First-principles data

hexagonal Y3RhGa3Sn2 intermetallic (P-62m) | PET-MAD-S 1.6 (machine-learned potential) | energy of formation -0.81 eV per atom
ScInN2 (Pmma) | MACE-MPA-0 (machine-learned potential) | energy of formation -0.81 eV per atom
BiSbSeTe2, two-dimensional crystal | DFT-LDA (remark: doubtful: it includes the strain energy of another functional's geometry) | energy of formation -0.16 eV per atom
orthorhombic scandium copper sulfide (Sc2CuS) (Cmcm) | r²SCAN+D3(BJ)-ATM | energy of formation -1.27 eV per atom